WC gives platinum nickel silicide (PtNi3Si4) (Cmc2_1) a cell volume per atom of 12.8 Å3/atom.
DFT-PBEsol predicts that lithium aluminum fluoride (LiAlF4) (Cmmm) (remark: without LO-TO splitting) has an ω_max(Γ) of 687 cm^-1.
DFT-PBEsol predicts that a sheet of MoO3 (+2% biaxial strain in its plane) has an EA of 6.68 eV.
DFT-PBE gives gallium aluminum phosphide (GaAlP2) (R3m) (remark: doubtful) a total (electronic + ionic) dielectric constant of 13.0.
DFT-PBEsol predicts that potassium iron telluride (KFeTe2) (C2/c) (under biaxial strain of -1.5% in the (010) plane) has a largest on-site spin moment of 2.808 Bohr magnetons.
PET-OMAD-S (machine-learned potential) gives magnesium zinc oxide (MgZnO2) (Pmmn) (ε_[001] = +2.4%, uniaxial) a cell volume per atom of 9.7 Å3/atom.
DFT-PBE predicts that indium aluminum oxide (InAlO3) (R3c) (under biaxial strain of +0.5% in the (0001) plane) has a (0001) out-of-plane strain of -0.336 %.
DFT-PBEsol predicts that nickel manganese antimonide (NiMnSb) (I-4m2) (remark: not the ground state) has a formation energy from the elements of -0.10 eV per atom.